{"formula": "olivine-type Mn₂SiS₄", "sg": "Pnma, No. 62", "case": "temperature: 300 K", "xc": "r2SCAN", "percentage ratio of third-order to harmonic forces under classical thermal sampling": 18, "four-phonon share of heat-carrying phonon scattering in per cent": 7, "Wigner coherence term as a percentage of total κ_L": 12}
{"formula": "defect chalcopyrite CdIn₂Te₄", "sg": "I4̄, No. 82", "case": "temperature: 300 K", "xc": "r²SCAN+rVV10", "percentage ratio of third-order to harmonic forces under classical thermal sampling": 20, "four-phonon share of heat-carrying phonon scattering in per cent": 13, "Wigner coherence term as a percentage of total κ_L": 2}